{"formula": "orthorhombic Ta₃Si₂B₄", "sg": "Immm, orthorhombic", "case": "NM calculation", "xc": "DFT (PBE)", "density [g/cm³]": 10.86, "cohesive energy [eV/atom]": 7.08, "states at Fermi level [per eV per atom]": 0.24}
{"formula": "tetragonal Al₁₇Mo₄S₃₂", "sg": "P4̄m2, tetragonal", "xc": "DFT (r2SCAN)", "density [g/cm³]": 3.19, "energy above competing phases [meV/atom]": -8, "cohesive energy [eV/atom]": 4.55}
{"formula": "monoclinic Li₄ZnBeO₄", "sg": "C2, monoclinic", "xc": "DFT (r2SCAN)", "density [g/cm³]": 3.05, "cohesive energy [eV/atom]": 4.35}
{"formula": "monoclinic BaTeO₃", "sg": "P2₁/m, monoclinic", "xc": "r2SCAN+rVV10", "density [g/cm³]": 5.67, "energy above competing phases [meV/atom]": -23, "cohesive energy [eV/atom]": 4.81}